First-principles data

Formula & Space group & Functional & Average distance from the Se site to its 2 nearest neighbors [Å] \\
\hline
CsInSe3 & P21/c & PBEsol & 2.538 \\